DFT results

Zr5Sb3 (P63/mcm), neutral Zr vacancy (8-fold site), 32-atom cell; HSE06 hybrid DFT; average DOS within approximately ±0.4 eV of the Fermi level 0.646 states/eV per atom
Ba4Y4Sb3As (Amm2, #38); DFT (PBEsol); average DOS within approximately ±0.4 eV of the Fermi level 1.137 states/eV per atom; mixing energy relative to BaYAs and BaYSb in the I4/mmm structure 8.266 meV per atom
SrHfCu4Al2 (P-6m2, #187), Cu-site Au (7-fold site), substitution level 1/16; DFT (PBEsol); average DOS within approximately ±0.4 eV of the Fermi level 0.463 states/eV per atom
Mg2NiAg (P4/mmm); optB88-vdW; average DOS within approximately ±0.4 eV of the Fermi level 0.410 states/eV per atom
Ag5ZnP (P4/mmm, #123); r2SCAN+SOC; average DOS within approximately ±0.4 eV of the Fermi level 0.307 states/eV per atom
AuAg3 (I4/mmm); TPSS (remark: doubtful); average DOS within approximately ±0.4 eV of the Fermi level 0.269 states/eV per atom
MgPd4In3 (I4/mmm), neutral Pd-on-Mg antisite, 32-atom cell; HISS; average DOS within approximately ±0.4 eV of the Fermi level 0.272 states/eV per atom
HfIrIn (P-62m, #189); HSE06 hybrid DFT; average DOS within approximately ±0.4 eV of the Fermi level 0.200 states/eV per atom
Ti5NbC3 (C2/m, #12), Ti-site Ag (site 2 of 4), substitution level 1/20; r2SCAN meta-GGA; average DOS within approximately ±0.4 eV of the Fermi level 0.588 states/eV per atom
CuSn2S4 (I4_1/amd, #141); DFT (PBEsol); average DOS within approximately ±0.4 eV of the Fermi level 0.372 states/eV per atom
HfB12 (Fm-3m, #225), B-site Ga, x_Ga = 8.33%; DFT (PBEsol); average DOS within approximately ±0.4 eV of the Fermi level 0.121 states/eV per atom
A15 Mo3Si (Pm-3n, #223); vdW-DF2; average DOS within approximately ±0.4 eV of the Fermi level 0.497 states/eV per atom